In experiments on BN (cubic, F-43m), the shear modulus is 405 GPa (polycrystal, 298 K). In experiments on BN (α, P63/mmc), the Young's modulus is 33.73 GPa (ceramic, 298 K, hot-pressed, perpendicular to pressing direction). rev-vdW-DF2 gives BN (space group P-6m2) an isotropic shear modulus μ (Hill approximation) of 96.28 GPa, a Young's modulus (Voigt–Reuss–Hill average) of 235.0 GPa, a single-crystal elastic constant C11 of 889.1 GPa, a single-crystal elastic constant C12 of 201.3 GPa and a single-crystal elastic constant C13 of -0.49 GPa. In the lab, InP (F-43m) shows a shear modulus of 33 GPa and a Young's modulus of 89 GPa. PET-OMAD-S (machine-learned potential) predicts that hexagonal indium(III) phosphide (space group P-6m2, no. 187) has an isotropic shear modulus μ (Hill approximation) of 22.96 GPa, a Young's modulus (Voigt–Reuss–Hill average) of 62.11 GPa and an energy difference ΔE with respect to the wurtzite phase of 337.3 meV/atom. PBE+SOC predicts that cubic thallous iodide (space group Fm-3m, no. 225) has an isotropic shear modulus μ (Hill approximation) of 5.92 GPa, a Young's modulus (Voigt–Reuss–Hill average) of 15.55 GPa, a single-crystal elastic constant C11 of 32.21 GPa, a single-crystal elastic constant C12 of 4.67 GPa and a single-crystal elastic constant C44 of 3.09 GPa. DFT-PBEsol gives Mg4SSe2Te (space group P3m1) an isotropic shear modulus μ (Hill approximation) of 13.81 GPa, a Young's modulus (Voigt–Reuss–Hill average) of 37.63 GPa, a single-crystal elastic constant C11 of 66.63 GPa, a single-crystal elastic constant C12 of 38.20 GPa and a single-crystal elastic constant C13 of 33.80 GPa.